{"compound": "monoclinic Pt6Ni5Al(100) surface", "space_group": "#12", "system": "19.4 Å film", "method": "hybrid DFT (HSE06)", "remark": "doubtful: it includes the strain energy of another functional's geometry", "E_surf [J/m²]": 1.46}
{"compound": "Ir3Al4", "space_group": "R-3m", "system": "(0001) surface, 6.7 Å film", "method": "mBEEF", "remark": "doubtful: it includes the strain energy of another functional's geometry", "E_surf [J/m²]": 1.75}
{"compound": "InCrO2", "space_group": "R-3m", "system": "(11-20) surface, 7.5 Å film", "method": "DFT (r2SCAN)", "E_surf [J/m²]": 1.72}
{"compound": "hexagonal YCuPb(10-10) surface", "space_group": "#186", "system": "7.9 Å film", "method": "DFT-PBEsol", "E_surf [J/m²]": 1.45}
{"compound": "MgNi2Al", "space_group": "P4/mmm", "system": "(110) surface, 4.1 Å film", "method": "mBEEF", "remark": "doubtful: it includes the strain energy of another functional's geometry", "E_surf [J/m²]": 1.63}
{"compound": "MnRh2Al", "space_group": "Fm-3m", "system": "(110) surface, 4.2 Å film", "method": "r2SCAN+SOC", "E_surf [J/m²]": 2.11}
{"compound": "rhombohedral Ba2SrZn2Ga2(11-20) surface", "space_group": "#166", "system": "4.5 Å film", "method": "hybrid DFT (HSE06)", "remark": "doubtful: it includes the strain energy of another functional's geometry", "E_surf [J/m²]": 0.53}
{"compound": "tetragonal BaAg2Bi2(100) surface", "space_group": "#129", "system": "9.9 Å film", "method": "DFT (r2SCAN)", "E_surf [J/m²]": 0.57}
{"compound": "cubic Hf2Co6B(111) surface", "space_group": "#225", "system": "12.9 Å film", "method": "DFT-PBEsol", "E_surf [J/m²]": 2.83}
{"compound": "Sc3Zn2In", "space_group": "P4/mmm", "system": "(101) surface, 9.5 Å film", "method": "hybrid DFT (HSE06)", "remark": "doubtful: it includes the strain energy of another functional's geometry", "E_surf [J/m²]": 1.43}
{"compound": "tetragonal Sc2Cu2Sn(101) surface", "space_group": "#127", "system": "9.3 Å film", "method": "DFT (LDA)", "remark": "doubtful: it includes the strain energy of another functional's geometry", "E_surf [J/m²]": 1.88}
{"compound": "orthorhombic Ca3Al2Si2(010) surface", "space_group": "#71", "system": "8.9 Å film", "method": "hybrid DFT (HSE06)", "remark": "doubtful: it includes the strain energy of another functional's geometry", "E_surf [J/m²]": 0.95}
{"compound": "Zr2NbRh", "space_group": "P4/mmm", "system": "(110) surface, 4.7 Å film", "method": "r2SCAN+SOC", "E_surf [J/m²]": 1.73}
{"compound": "tetragonal Ba2InO4(100) surface", "space_group": "#139", "system": "10.5 Å film", "method": "DFT (LDA)", "E_surf [J/m²]": 0.97}
{"compound": "tetragonal Ba4SnP(101) surface", "space_group": "#123", "system": "18.2 Å film", "method": "SCAN+rVV10", "remark": "doubtful: it includes the strain energy of another functional's geometry", "E_surf [J/m²]": 0.43}
{"compound": "Ba4SrAu", "space_group": "P21/m", "system": "(110) surface, 10.6 Å film", "method": "hybrid DFT (HSE06)", "remark": "doubtful: it includes the strain energy of another functional's geometry", "E_surf [J/m²]": 0.28}
{"compound": "hexagonal TiV2(10-10) surface", "space_group": "#194", "system": "8.7 Å film", "method": "DFT (r2SCAN)", "E_surf [J/m²]": 2.12}
{"compound": "tetragonal ScRu2P2(100) surface", "space_group": "#139", "system": "6.0 Å film", "method": "DFT-PBEsol", "E_surf [J/m²]": 2.20}
{"compound": "Na5HCl4", "space_group": "R-3m", "system": "(11-20) surface, 7.8 Å film", "method": "DFT (r2SCAN)", "E_surf [J/m²]": 0.37}
{"compound": "orthorhombic BaYAgSe3(110) surface", "space_group": "#63", "system": "8.1 Å film", "method": "hybrid DFT (HSE06)", "E_surf [J/m²]": 0.54}
{"compound": "tetragonal La2AsTe(110) surface", "space_group": "#123", "system": "12.5 Å film", "method": "vdW-DF2", "remark": "doubtful: it includes the strain energy of another functional's geometry", "E_surf [J/m²]": 0.45}
{"compound": "trigonal AlGeP(11-20) surface", "space_group": "#156", "system": "3.9 Å film", "method": "DFT-PBEsol", "E_surf [J/m²]": 0.82}
{"compound": "hexagonal Sc2PdGa3(10-10) surface", "space_group": "#194", "system": "13.7 Å film", "method": "DFT (r2SCAN)", "E_surf [J/m²]": 1.25}
{"compound": "AlCu", "space_group": "P21/m", "system": "(010) surface, 11.9 Å film", "method": "PET-OMAD-S (machine-learned potential)", "E_surf [J/m²]": 1.38}